GaInAs2 (space group Pmc21), (1 1 0) surface, 10.7 Å thick film; sX-LDA; calculated band gap E_g 1.14 eV; vs expt.: Ga0.5In0.5As (alloy): band gap 0.8 eV (polycrystal, 100 K, direct, n = 5e16 to 2.5e18 cm-3, photoconductivity)
Cs2Ga2AsPO (space group Cm); HSE; calculated band gap E_g 1.85 eV